Within r²SCAN ΔSCF on r²SCAN+rVV10 geometries, a surface Rh atom (bonded to 9 Rh, and to O of the adsorbate; 0.1 Å above the adsorbate-free surface's top heavy atom) beside reacted MoOCl4 (split into Cl2MoO (on Rh) and 2 × Cl (on Rh)) on pristine Rh(111) (coverage 1.01 per nm²) (remark: its lab check passed, but had no case like this; other products may be lower) is found to have an EB(Rh 3d5/2) (EF = 0, calibrated to one experimental line) of 307.11 eV, a Rh 3d5/2 relative binding energy (substrate line set to zero) of -0.10 eV, a Rh 3d5/2 BE shift from the substrate line (initial-state part only) of -0.18 eV and a screening component of the substrate-referenced rhodium 3d5/2 binding-energy shift of 0.08 eV.